DFT results

Q: What does DFT-HSE06 give for a complex of a substitutional C impurity at the O site and interstitial Cu (C_O–Cu_i) in quartz (O2Si) (space group P3221) (charge +2, spin 1/2, about C1 symmetry, nucleus: Si with 3 O at 1.57 to 1.68 Å and 1 C at 1.84 Å, 1.84 Å from the atom with the most spin) (remark: may be spin-contaminated)?
A: The net spin on the atom (in its Voronoi cell) is 0.027 electrons, the net s spin on the atom (in its PAW sphere) is -0.003 electrons, the net p spin on the atom (in its PAW sphere) is -0.003 electrons and the net d spin on the atom (in its PAW sphere) is 0.010 electrons.

Q: What does DD-PBE0 on HSE06 geometries give for a substitutional Nb impurity at the Si site (NbSi) in β-N4Si3 (charge -1, spin 1, about Cs symmetry, nucleus: Si with 4 N at 1.67 to 1.76 Å, 3.02 Å from the atom with the most spin, mean of 2 alike)?
A: The net spin on the atom (in its Voronoi cell) is 0.034 electrons.

Task: estimate the DFT-HSE06 result for a complex of a vacancy on the Ga sublattice and interstitial H (V_Ga–H_i) in zinc-blende GaP (charge -1, spin 1/2, about Cs symmetry, nucleus: P with 4 Ga at 2.36 to 2.38 Å, 3.82 Å from the atom with the most spin, mean of 2 alike).
Answer: net spin on the atom (in its Voronoi cell) 0.044 electrons, net s spin on the atom (in its PAW sphere) 0.003 electrons and net p spin on the atom (in its PAW sphere) 0.026 electrons

Task: estimate the r²SCAN on HSE06 geometries result for Mg on C's site next to Si on C's site in C (space group Fd-3m) (charge -1, spin 1/2, about Cs symmetry, nucleus: C with 4 C at 1.51 to 1.55 Å, 4.41 Å from the atom with the most spin, mean of 2 alike).
Answer: net spin on the atom (in its Voronoi cell) 0.011 electrons

Task: estimate the PBEsol on HSE06 geometries result for a substitutional Cr impurity at the La site (CrLa) in hexagonal La2O3 (charge 0, spin 3/2, about Cs symmetry, nucleus: La with 7 O at 2.34 to 2.74 Å, 3.38 Å from the atom with the most spin, mean of 3 alike).
Answer: net spin on the atom (in its Voronoi cell) 0.008 electrons

Task: estimate the PBEsol on HSE06 geometries result for a complex of a substitutional F impurity at the O site and a substitutional N impurity at the O site (FO–NO) in o-HfO2 (space group Pca21) (charge +1, spin 1/2, on the O site with 3 Hf at a mean 2.10 Å and the O site with 3 Hf at a mean 2.10 Å, about C1 symmetry, nucleus: Hf with 5 O at 2.03 to 2.20 Å, 1 N at 2.16 Å and 1 F at 2.34 Å, 2.16 Å from the atom with the most spin) (remark: the electron may be partly the host's own).
Answer: net spin on the atom (in its Voronoi cell) -0.006 electrons

Task: estimate the r²SCAN on HSE06 geometries result for a complex of a P-on-In antisite and a P-on-In antisite (PIn–PIn) in zinc-blende InP (charge +1, spin 1/2, about C1 symmetry, nucleus: In with 4 P at 2.54 to 2.67 Å, 2.55 Å from the atom with the most spin) (remark: this charge is never the stable one).
Answer: net spin on the atom (in its Voronoi cell) 0.031 electrons

Task: estimate the PBEsol on HSE06 geometries result for a complex of a substitutional Ge impurity at the Al site and a substitutional Si impurity at the Al site (GeAl–SiAl) in wurtzite AlN (charge -1, spin 1/2, about Cs symmetry, nucleus: Si with 4 N at 1.68 to 1.81 Å, part of the defect, 3.47 Å from the atom with the most spin) (remark: this charge is never the stable one).
Answer: net spin on the atom (in its Voronoi cell) 0.012 electrons

Q: What does PBEsol on HSE06 geometries give for a complex of a substitutional Ga impurity at the Zr site and a substitutional Nb impurity at the Zr site (GaZr–NbZr) in monoclinic O2Zr (space group P21/c) (charge +1, spin 1/2, about C1 symmetry, nucleus: Nb with 7 O at 1.93 to 2.31 Å, part of the defect, 4.1 Å from the atom with the most spin) (remark: a lower, rearranged state exists)?
A: The net spin on the atom (in its Voronoi cell) is -0.001 electrons.

Task: estimate the DD-PBE0 on HSE06 geometries result for a complex of a substitutional N impurity at the O site and a substitutional Y impurity at the Ge site (NO–YGe) in hexagonal GeO2 (charge 0, spin 1, about C1 symmetry, nucleus: Y with 5 O at 2.04 to 2.84 Å and 1 N at 2.56 Å, part of the defect, 2.56 Å from the atom with the most spin).
Answer: net spin on the atom (in its Voronoi cell) -0.004 electrons

Q: What does PBEsol on HSE06 geometries give for a complex of a substitutional Si impurity at the Al site and interstitial H (Si_Al–H_i) in θ-Al2O3 (charge +1, spin 1/2, on the Al site with 4 O at a mean 1.77 Å, about C1 symmetry, nucleus: Si with 4 O at 1.66 to 1.70 Å, part of the defect, 1.92 Å from the atom with the most spin) (remark: this charge is never the stable one)?
A: The net spin on the atom (in its Voronoi cell) is 0.056 electrons.

Task: estimate the DD-PBE0 on HSE06 geometries result for a substitutional Bi impurity at the Ti site (BiTi) in anatase (O2Ti) (charge 0, spin 1/2, about D2d symmetry, nucleus: Bi with 6 O at 2.11 to 2.18 Å, part of the defect and with the most spin) (remark: this charge is never the stable one).
Answer: net spin on the atom (in its Voronoi cell) 0.212 electrons

Task: estimate the DFT-HSE06 result for a complex of a substitutional In dopant and a substitutional S dopant (InGe–SGe) in α-Ge (at the measured lattice, charge 0, spin 1/2, about C3v symmetry, nucleus: Ge with 4 Ge at 2.45 to 2.46 Å, 3.92 Å from the atom with the most spin, mean of 6 alike) (remark: the cell is far too small for this state; sensitive to the k-mesh).
Answer: net spin on the atom (in its Voronoi cell) 0.017 electrons, net s spin on the atom (in its PAW sphere) 0.005 electrons, net p spin on the atom (in its PAW sphere) 0.004 electrons and net d spin on the atom (in its PAW sphere) 0.001 electrons

Task: estimate the PBEsol on HSE06 geometries result for a complex of a substitutional P impurity at the Si site and a Si-on-Hf antisite (PSi–SiHf) in hafnon (HfO4Si) (charge 0, spin 1/2, about C1 symmetry, nucleus: Si with 3 O at 1.75 to 1.78 Å, part of the defect and with the most spin).
Answer: net spin on the atom (in its Voronoi cell) 0.572 electrons

Task: estimate the r²SCAN on HSE06 geometries result for a complex of a substitutional Ca impurity at the Y site and a substitutional Zr impurity at the Y site (CaY–ZrY) in cubic O3Y2 (space group Ia-3) (charge -1, spin 1/2, on the Y site with 6 O at a mean 2.28 Å and the Y site with 6 O at a mean 2.28 Å, about C1 symmetry, nucleus: Y with 6 O at 2.24 to 2.37 Å, 3.81 Å from the atom with the most spin).
Answer: net spin on the atom (in its Voronoi cell) 0.110 electrons

Q: What does DFT-HSE06 give for Pd on Si's site in 4H-SiC (space group P63mc) (4H polytype, charge -2, spin 1, on the hexagonal site of Si, about C3v symmetry, nucleus: Pd with 4 C at 2.09 to 2.14 Å, part of the defect and with the most spin) (remark: the ground state is unsure)?
A: The net spin on the atom (in its Voronoi cell) is 0.780 electrons, the net s spin on the atom (in its PAW sphere) is -0.001 electrons, the net p spin on the atom (in its PAW sphere) is 0.062 electrons, the net d spin on the atom (in its PAW sphere) is 0.573 electrons and the net f spin on the atom (in its PAW sphere) is 0.001 electrons.